Simulation summary

HSE06 predicts that H at an interstitial site in Ag<sub>2</sub>CdSiSe<sub>3</sub>S (Cm, No. 8) has a (−/+) CTL above the VBM of 1.19 eV and a (−/+) CTL below the CBM of 0.32 eV.

r²SCAN with HSE06 band edges predicts that F on O's site in BaSb2O6 (P-31m) has an unpaired electron number in the q = +1 state of 0.00, an unpaired electron number in the q = 0 state of 1 and an unpaired electron number in the q = -1 state of 0.00.

r²SCAN+U gives the MgMnSi<sub>2</sub>O<sub>6</sub>(010) surface (C2/c, No. 15) (MgO<sub>2</sub> termination above MnO<sub>2</sub>) an outward relaxation of surface O atoms relative to the slab center of 0.00 Å and an outward relaxation of surface Mg atoms relative to the slab center of -0.38 Å.

r²SCAN+rVV10 predicts that the BaP<sub>2</sub>(10-1) surface (P2<sub>1</sub>/c, No. 14) (Ba termination above P) has an E<sub>vac</sub> − E<sub>F</sub> of 3.6 eV.

r2SCAN gives the Hf<sub>3</sub>TiO<sub>8</sub>(112) surface (I-42m, No. 121) (2 O termination above O, from the bulk band edges) a conduction band minimum below the vacuum level of 3.8 eV.

r2SCAN predicts that a neutral Ta vacancy in hexagonal tantalum diboride (Ta-rich chemical potentials) has an E<sub>form</sub> of 0.1 eV.

r2SCAN gives a dilute As solute in Y5Pd2In4 (Pbam) (remark: it replaces In) a heat of solution ΔH<sub>sol</sub> at the solubility limit of 1.41 eV and a relaxation volume ΔV<sub>rel</sub> of -7.0 Å³ per solute atom.

r²SCAN with HSE06 band edges gives Al at the Zr position in Mg<sub>4</sub>ZrN<sub>4</sub> (P-1, No. 2) (under the most favorable growth conditions for the defect) an E<sub>form</sub> at the VBM (q = +2) of 0.54 eV, an E<sub>form</sub> at the VBM (q = 0) of 1.07 eV and an E<sub>form</sub> at the VBM (q = -1) of 1.87 eV.

r2SCAN predicts that the stannite-type Cu<sub>2</sub>FeGeSe<sub>4</sub>(001) surface (half a plane of Cu termination above 2 Se) has an empty surface state depth below E<sub>C</sub> of 0.11 eV and a tensile surface stress τ averaged over in-plane directions of 0.0 N/m.

PBE0 predicts that a defect pair of Sn at the Zn position and Cl at the O position in zinc oxide has a (+/3+) CTL above the VBM of 2.39 eV.

r2SCAN gives vacancy-assisted diffusion of substitutional N on O sites in zircon-type hafnium silicate (q=+1) (remark: In r2SCAN a form with the empty site further from the guest, or the host further rearranged, lies up to 0.4 eV below the lowest compact form; this method missed its lab check) an E<sub>mig</sub> for diffusion along [1 0 0] of 2.16 eV.

r2SCAN gives the BaPtAuSn<sub>2</sub>(100) surface (P4/nmm, No. 129) (BaPtAuSn<sub>2</sub> termination above BaPtAuSn<sub>2</sub>) a tensile surface stress τ averaged over in-plane directions of 1.5 N/m.

HSE06 gives F at the O position in AgZnAsO<sub>4</sub> (I-4, No. 82) a (−/+) CTL above the VBM of 2.22 eV and a (−/+) CTL below the CBM of 0.59 eV.

r²SCAN+rVV10 gives the RbVP<sub>2</sub>S<sub>7</sub>(001) surface (C2, No. 5) (half a plane of Rb termination above S) a calculated electronic band gap of the surface of 0.85 eV.

r²SCAN+rVV10 with HSE06 band edges predicts that P on Si's site in Mg2SnSiAs4 (I-4) has a 300 K emission peak width (FWHM) for capture of a VBM hole by the 0 charge state of 0.25 eV.

HSE06 predicts that the MgMnGa<sub>4</sub>Se<sub>8</sub>(102) surface (P-4, No. 81) (MnGa<sub>2</sub>Se<sub>3</sub> termination above Se, from the bulk band edges) has a conduction band minimum below the vacuum level of 3.9 eV.

HSE06 gives a native O interstitial in Sc(TeO<sub>3</sub>)F (Pnna, No. 52) (remark: further charges may be stable) a (2−/0) CTL above the VBM of 2.19 eV and a (2−/0) CTL below the CBM of 2.40 eV.

r²SCAN with HSE06 band edges predicts that Tb at the Li position in Li<sub>2</sub>MgSi (P-43m, No. 215) (4e site at (0.23, 0.23, 0.23), most favorable growth conditions for the defect) (remark: further charges may be stable) has an E<sub>form</sub> at the VBM (q = +2) of 1.23 eV and an E<sub>form</sub> at the VBM (q = +1) of 1.64 eV.

r²SCAN+rVV10 predicts that a random solid solution of SnSe<sub>0.375</sub>Te<sub>0.625</sub> (Pnma, No. 62) has a ΔE<sub>mix</sub> of 10.7 meV per atom, a regular-solution coefficient of the mixing energy of 0.091 eV per shared site, a density of 6.21 g/cm³ and a V/V<sub>Vegard</sub> − 1 of 0.8 %.

r²SCAN+rVV10 gives the hafnium triselenide(110) surface (Cmcm, No. 63) (Se termination above Hf) an outward relaxation of surface Se atoms relative to the slab center of 0.00 Å.

HSE06 predicts that the (001) surface of Co2(TeO3)F2 (Pnma) (ending in Te over 2 O (out of O2F2), 2 F (out of O2F2), O and 2 Co, from the bulk band edges) has a conduction band minimum below the vacuum level of 2.2 eV.

r2SCAN predicts that a neutral Te vacancy in iridium ditelluride (C2/m, No. 12) (Wyckoff 4i, x = 0.22, y = 0, z = 0.74, tellurium-rich growth) has an E<sub>form</sub> of 2.6 eV.

r2SCAN gives a random solid solution of Pt<sub>3</sub>In<sub>0.75</sub>Zr<sub>0.25</sub> (Pm-3m, No. 221) a ΔE<sub>mix</sub> of -22.9 meV per atom, a regular-solution coefficient of the mixing energy of -0.488 eV per shared site, a density of 17.79 g/cm³ and a V/V<sub>Vegard</sub> − 1 of 0.0 %.

r2SCAN gives the yttrium oxyfluoride(11-1) surface (P2<sub>1</sub>/c, No. 14) (F termination above O, from the bulk band edges) a conduction band minimum below the vacuum level of 0.9 eV.